Simulation summary

G0W0 with spin-orbit coupling run on ordered BeTe0.5Se0.5 (#122) finished: computed band gap = 3.40 eV
a fit to the RPA's screening (on r2SCAN's bands) run on Ga2SnTe (#122) finished: inverse range of the screening = 1.12 Å⁻¹
r2SCAN run on CdMnSn2O6 (#146) (remark: without LO-TO splitting) finished: highest zone-center phonon frequency = 614 cm⁻¹
LDA run on La4As3S (#65) finished: volume = 26.9 Å³ per atom
r2SCAN run on Ca4ZnO5 (R-3m) finished: density = 3.96 g/cm³, energy above competing phases = 52 meV/atom, cohesive energy = 5.24 eV/atom
r2SCAN run on BaMg3Hg2 (#12) finished: shear modulus = 15 GPa, Young's modulus = 40 GPa
r2SCAN0, of the electrons alone, at long wavelengths run on BaZnGaF7 (P21/c) finished: birefringence = 0.017, refractive index = 1.494
a fit to the RPA's screening (on r2SCAN's bands) run on BaLa2PtO5 (#127) finished: inverse range of the screening = 1.41 Å⁻¹
r2SCAN+U run on Na2FeAlSi4O12 (#5) finished: shear modulus = 78 GPa, Young's modulus = 195 GPa
r2SCAN run on Sc4CoGe8 (Pmm2) finished: net magnetic moment = 0.00 μB per atom
r2SCAN+rVV10 run on Zr2GeTe (#194) finished: net magnetic moment = 0.00 μB per atom
r2SCAN run on RuIr2Te6 (C2/m), (100) surface finished: work function = 4.88 eV